At the DD-RSH-CAM level, a Ru-for-Si substitution (RuSi) in hafnon (HfSiO₄) shows a nearest-neighbour Ru–O distance, charge state -4 of 1.97 Å and a Δr(Ru) from the lattice site, q = -4 of 0.74 Å.